{"compound": "CrOsO₄", "space_group": "I4₁md", "method": "r²SCAN+U", "current spin polarization along the optimal direction [%]": 73, "maximum altermagnetic spin splitting [eV]": 0.75, "average AM spin splitting [eV]": 0.148, "stabilization energy of the best altermagnetic state over the best non-altermagnetic state [meV per magnetic atom]": 21.3}